DFT results

RPBE run on diffusion of the pair of substitutional P and a vacancy on Si sites along the Σ11 (113)[1-10] symmetric tilt grain boundary in fluorite NiSi2 (remark: not checked against measurements) finished: E_segr vs the same defect in bulk NiSi2 (<0 = bound) = -0.85 eV